Computed values

Task: estimate the DFT-HSE06 result for Li2ZnSnS4 (Pc).
Answer: volume 21.5 Å³ per atom

Q: What does DFT-PBEsol give for BaMg12 (#139)?
A: The density is 2.18 g/cm³, the energy above competing phases is 5 meV/atom and the states at Fermi level is 0.43 per eV per atom.

Q: What does DFT-HSE06 give for BaPr2NiO5 (#71) (remark: 4f levels left out)?
A: The theoretical band gap is 3.43 eV.

Task: estimate the DFT-r2SCAN result for the (211) surface of Cd3Zn12MnSe16 (I-43m).
Answer: surface energy 0.61 J/m²

Task: estimate the r²SCAN, against HSE06's band edges result for the H_i defect in BeZnSi2P4 (#82).
Answer: defect's donor level, below the conduction-band bottom 0.60 eV, defect's deepest level, from the nearer band edge 0.60 eV, defect's acceptor level, above the valence-band top 1.37 eV and formation energy of interstitial H⁺ at the valence-band top 0.78 eV

Task: estimate the DFT-r2SCAN result for Mg8Mn3O11 (#166).
Answer: energy of formation -2.66 eV per atom

Q: What does DFT-r2SCAN give for the neutral V_Zn defect in Ca4Ag3Zn (#25) (Zn-rich)?
A: The defect formation energy is 0.69 eV.

Q: What does DFT-r2SCAN give for TiCu3Al2 (#194)?
A: The spin polarisation of the current, negative for the minority spin is 0.00 %, the lowest plasma frequency of any direction is 3.06 eV, the highest plasma frequency of any direction is 3.71 eV, the resistivity times mean free path is 15.2 10⁻¹⁶ Ω m², the resistivity times mean free path, along the best axis is 13.9 10⁻¹⁶ Ω m² and the resistivity times mean free path, along the worst axis is 18.7 10⁻¹⁶ Ω m².

Task: estimate the DFT-r2SCAN result for Hf3ZnN (#63).
Answer: elongation of the equilibrium shape 1.02, flatness of the equilibrium shape 1.05, share of the equilibrium shape on its main form of face 30.9 %, mean surface energy of the equilibrium shape 2.13 J/m², formation energy of a 5 nm particle -0.706 eV per atom and sphericity of the equilibrium shape 0.95

Q: What does DFT-r2SCAN give for a (101)-oriented surface of BaRhGe3 (#107)?
A: The surface energy is 0.94 J/m².

Q: What does HSEsol give for polar orthorhombic zirconia?
A: The net moment is 0.00 μB per atom.

Q: What does RPBE give for a (103)-oriented surface of ErPd2Si2 (#139)?
A: The adsorption energy of whole H2 in RPBE is -0.10 eV.

Task: estimate the r²SCAN+rVV10 result for the H_i defect in InTe5 (#8).
Answer: binding energy of one added H atom -0.23 eV, volume that one added H atom takes up 16.7 Å³ and change of the cell's net moment with one H atom added 0.00 μB

Task: estimate the DFT-r2SCAN result for Zr63Ga (#229) (no spin).
Answer: volume 23.0 Å³ per atom

Task: estimate the DFT-r2SCAN result for Y4ThN4 (#166).
Answer: bulk modulus 122 GPa

Q: What does DFT-HSE06 give for Nd3Se2I5 (#62) (remark: 4f levels left out)?
A: The theoretical band gap is 2.80 eV.